First-principles data

| compound | symmetry | system | theory | remark | result |
|---|---|---|---|---|---|
| hydroxylated monoclinic ZrO2(-111), with 4.5 bridging OH per nm² | - | surface O atom (bonded to H and Zr, and to Si of the adsorbate; donating an H bond to Cl; 0.4 Å above the adsorbate-free surface's top heavy atom) beside reacted Si(nPr)Cl3 (split into C3H7Cl2Si (on O and Zr) and Cl (on Zr)), coverage 0.75 per nm² | r2SCAN on r2SCAN+rVV10 geometries | other products may be lower | ground-state partial charge on O from Bader analysis -1.47 e; Bader atomic charge q(O) in the core-hole final state, hole charge counted -0.90 e |
| alpha-quartz SiO2 | P3221 | Hf on Si's site next to a vacancy of O, net spin 0 μB at charge +2 and 1 μB at charge +1, in a metastable form at charge +1 | DD-r2SCAN | it has rearranged away from the named sites; one charge is never the lowest (negative U); an unsure charge correction | charge-state transition level (+2/+1) referenced to the VBM 6.21 eV; charge-state transition level (+2/+1) under the CBM 4.37 eV |
| triply charged cation [Ru(N<sub>2</sub>H<sub>4</sub>)(H<sub>2</sub>O)<sub>5</sub>]³⁺ in water | - | octahedral, doublet, ligand bound by 1 amine N; ligand, in any protonation state: hydrazine | ωB97M-V/SMD//B3LYP-D4 with no outer waters | - | intrinsic atomic orbital partial charge on ruthenium 1.39 e; IAO fragment charge of the N<sub>2</sub>H<sub>4</sub> ligand 0.46 e; average net charge per water ligand from IAO population analysis 0.23 e; IAO charge on the most positive H 0.458 e; atomic spin population of ruthenium 0.94 |
| Zr<sub>4</sub>Al<sub>3</sub> intermetallic | P6/mmm | native Al interstitial | r2SCAN + transition-state theory with r2SCAN vibrations | this method missed its lab check on diffusion in compounds; a lower path may exist | lg D of the defect itself, ⊥ c, 300 °C, D in cm² s⁻¹ -4.9 |
| gas-phase reaction Hf(MeCp)2Me(OMe) + H2O → Hf(MeCp)2(OH)(OMe) + CH4 | - | - | r2SCAN-D4//PBE0-D3(BJ) | not checked against measurements | reaction enthalpy at 298 K -152.3 kJ/mol |
| amorphous oxide of In and Zn in the atomic ratio 1:5 | - | Zn atom (bonded to 4 O at 1.92 to 2.06 Å) (the lower in coupling of 2 such), undefected host, quenched structure no. 1 | r2SCAN with semicore states | such values missed their lab check; a learned potential made the glass | QCC C_Q for Zn-67 -20.6 MHz |
| alpha-arsenic(III) telluride | C2/m | Na-for-As substitution, 4i Wyckoff site, 3 Te neighbours, mean distance 2.66 Å | r2SCAN+rVV10 with HSE06 band edges | a lower state may be missing; a further charge may be stable; this method missed its lab check | highest stable charge q 0.00 e; lowest stable charge state -2 e |
| Sb adatom on freestanding monolayer 1T-ZrSe<sub>2</sub> | - | - | r2SCAN+rVV10 | - | stable defect charge q (E<sub>F</sub> = midgap) 1 e |
| melt-quenched amorphous InGaZnO<sub>4</sub> (quench rate 3 K/ps) | - | In atom (neighbours O at 2.13, 2.24, 2.25, 2.33 and 2.35 Å; H at 1.85 Å; nearest metal Ga at 3.10 Å; 1.85 Å from the defect) at an O vacancy holding one H (charge +1; as H on metal; the missing O was bonded to 3 In; nearest metals In at 1.9 Å, In at 2.2 Å, In at 2.3 Å, Ga at 2.9 Å and Ga at 3.5 Å) | DFT-r2SCAN | such values missed their lab check, which had only other elements; a learned potential made the glass | ¹¹⁵In nuclear quadrupole coupling constant (C_Q) -228 MHz; η (EFG) 0.79 |
| monoclinic (P21/c) Hf0.5Zr0.5O2 with N on 1.56% of the anion sites and F on 1.56% of the anion sites | - | stress-free, one quasi-random Hf16Zr16O62NF cell | DFT-r2SCAN | not checked against measurements | calculated energy band gap (counting any defect levels) 4.10 eV |
| reaction WO<sub>2</sub>Cl<sub>2</sub>* + Si* → WO<sub>2</sub>Cl* + SiCl* on the W(110) surface | - | - | optB88-vdW//rev-vdW-DF2 | this method puts whole depositions too far uphill; a pose with a barely broken bond is lower | ΔE<sub>rxn</sub> (species adsorbed separately) 0.04 eV |
| gallium(III) nitride | P6<sub>3</sub>mc | inversion boundary (IDB* model) with (10-10) boundary plane, 3% out-of-plane compression, with work against the resulting constant stress counted in the energy | PBEsol on r2SCAN geometries | not checked against measurements | fault energy per unit area 370 mJ/m² |